Computed values

Crystal, Symmetry, System, Theory, Remark, Density of states within about 0.4 eV of the Fermi energy [states/eV per atom]
Ti₃CN₂, "P3̄m1, no. 164", "Se substitutional on N, 1 in 8", WC, "doubtful: the average over energy may be far from the value at the Fermi level itself, and can even change the other way", 0.372